First-principles data

monoclinic HfO2 (P21/c), Lu on Hf's site next to Ta on Hf's site, charge +1, spin 1/2, about C1 symmetry, nucleus: Hf with 7 O at 2.03 to 2.29 Å, 2.14 Å from the atom with the most spin
functional: r2SCAN on HSE06 geometries
remark: the isotropic part lacks core polarization
isotropic ¹⁷⁷Hf hyperfine coupling a: -17.0 MHz
axial ¹⁷⁷Hf hyperfine coupling b (A∥ = a + 2b): -0.66 MHz